{"formula": "Al2LuScO6", "sg": "P-3m1, no. 164", "xc": "DFT (PBEsol)", "volume [Å³ per atom]": 10.8}
{"formula": "PtRuSr8O12", "sg": "R-3, no. 148", "xc": "HSE06 hybrid DFT", "largest spin moment on one atom [μB]": 1.573}
{"formula": "NiZrAs", "sg": "Cmcm, no. 63", "case": "-1.6% biaxial strain in the (001) plane", "xc": "DFT-LDA", "density of states within about 0.2 eV of the Fermi level [states/eV per atom]": 0.713}
{"formula": "CoRuTiHf", "sg": "P4mm, no. 99", "xc": "PET-OMat-S (machine-learned potential)", "formation energy [eV per atom]": -0.55}
{"formula": "C6H5N3OS", "sg": "P21, no. 4", "case": "at 6 GPa", "xc": "rVV10", "calculated band gap [eV]": 2.21}
{"formula": "Zn5ZrSc4", "sg": "P4/mmm, no. 123", "xc": "PET-OMAD-S (machine-learned potential)", "remark": "without LO-TO splitting", "highest zone-center phonon frequency [cm⁻¹]": 208}
{"formula": "Hf2Ti2Cr3N7", "sg": "R3m", "xc": "TM", "density of states within about 0.4 eV of the Fermi level [states/eV per atom]": 0.283, "spin polarisation near the Fermi level [%]": -39.64, "largest spin moment on one atom [μB]": 2.242}
{"formula": "In4Ti7", "sg": "R-3m, no. 166", "case": "+1% uniaxial strain along [0001]", "xc": "DFT (PBEsol)", "remark": "doubtful", "net magnetic moment [μB per atom]": 0.10}